Formula  Space group  Case  Functional  Remark  ⁴³Ca Fermi contact coupling [MHz]  Anisotropic ⁴³Ca hyperfine constant b (A∥ = a + 2b) [MHz]
wurtzite AlN  -  Ti-on-Al substitution paired with a Ca-on-Al substitution, charge -1, spin 1/2, about Cs symmetry, nucleus: Ca with 5 N at 2.18 to 2.93 Å, part of the defect, 3.11 Å from the atom with the most spin  r²SCAN on HSE06 geometries  the isotropic part lacks core polarization  0.58  -0.16
alpha-Al2O3  -  Cl-on-O substitution paired with a Ca-on-Al substitution, charge +2, spin 1, about C1 symmetry, nucleus: Ca with 7 O at 2.09 to 2.84 Å and 1 Cl at 2.50 Å, part of the defect, 4.04 Å from the atom with the most spin  DFT-HSE06  the isotropic part lacks core polarization  -11.6  -1.82
wurtzite GaN  P63mc  Ca on Ga's site next to Ca on Ga's site, charge -1, spin 1/2, about Cs symmetry, nucleus: Ca with 5 N at 2.20 to 2.93 Å, part of the defect, 2.29 Å from the atom with the most spin  r²SCAN on HSE06 geometries  the isotropic part lacks core polarization  2.03  -1.92